| Crystal | Space group | System | Method | Remark | Result |
|---|---|---|---|---|---|
| rhombohedral yttrium oxide fluoride | R$\bar{3}$m | Hf-for-Y substitution (HfY) | HSE06 | this method missed its lab check | upper limit of the stable charge-state range 1 e |
| amorphous Ga-Zn-O with Ga:Zn = 1:2 | - | O atom (bonded to 2 Ga and 1 Zn; 2.88 Å from the defect) at interstitial H (charge -1; as a hydroxyl; nearest metals Zn at 2.4 Å, Ga at 2.5 Å, Zn at 2.5 Å, Zn at 2.5 Å and Ga at 3.0 Å) | LAK on r2SCAN geometries | such values missed their lab check; a learned potential made the glass; metals trap two of the electrons, and in HSE06 such forms are almost never as stable as charge +1 | ¹⁷O quadrupolar coupling constant C_Q 4.73 MHz |